[vdW-DF3-opt2] ZrTiGe2Te2 in No. 99, neutral Ti vacancy (V_Ti), 24 atoms per supercell, pure elements as reference: formation energy = 2.39 eV
[PET-OMAD-S (machine-learned potential)] ScNi4Cu in No. 216, neutral antisite Cu on the Sc sublattice (Cu_Sc), 24 atoms per supercell, pure elements as reference: formation energy = 3.14 eV
[r2SCAN meta-GGA] Ba2MgSbO6 in No. 225, neutral O interstitial (O_i), 30 atoms per supercell, pure elements as reference: formation energy = 1.48 eV
[r2SCAN meta-GGA] YRuIn3 in No. 221, neutral In interstitial (In_i), 30 atoms per supercell, pure elements as reference: formation energy = 2.88 eV
[r2SCAN meta-GGA] NaGaAs in C2/m, neutral Ga-on-As antisite, 36-atom cell, from the pure elements: formation energy = 2.17 eV
[AM05] YMn2Al2C in No. 123, neutral Mn vacancy (V_Mn), 24 atoms per supercell, pure elements as reference (remark: doubtful: it includes the strain energy of another functional's geometry): formation energy = 2.35 eV
[DFT-LDA] Pb8S5SeTe2 in No. 10, neutral antisite Te on the S sublattice (Te_S) (site 3 of 3), 32 atoms per supercell, pure elements as reference (remark: doubtful: it includes the strain energy of another functional's geometry): formation energy = 0.37 eV
[PET-OMAD-S (machine-learned potential)] LaAg4Sn in F-43m, neutral La vacancy, 24-atom cell, from the pure elements: formation energy = 2.16 eV
[r2SCAN meta-GGA] Mg2TaPd9 in No. 123, neutral Pd vacancy (V_Pd) (site 2 of 4), 24 atoms per supercell, pure elements as reference: formation energy = 1.29 eV
[DFT (PBEsol)] AuAg in P-3m1, neutral Au-on-Ag antisite, 36-atom cell, Au-rich: formation energy = -0.10 eV
[r2SCAN+rVV10] LaRu in No. 194, neutral C interstitial defect (C_i), 32 atoms per supercell, pure elements as reference (remark: doubtful): formation energy = 0.84 eV
[DFT (PBEsol)] MgPt2Ni in No. 123, neutral Ni vacancy (V_Ni), 32 atoms per supercell, pure elements as reference: formation energy = 1.16 eV